Formula, Space group, Case, Functional, Result
ordered Zr0.2Ti0.8N (001), I4/m, 6.5 Å film, DFT-PBEsol, computed VBM–CBM gap 0.00 eV
Sb2Se3, -, 2D sheet, DFT-r2SCAN, EA 4.75 eV
Si3H, P-3m1, "2D sheet, 2 layers", LAK, computed lowest direct bandgap 2.070 eV
wurtzite AlAs, P63mc, "(10-10) surface, 14.0 Å film", PET-MAD-S 1.6 (machine-learned potential), surface energy γ 0.75 J m-2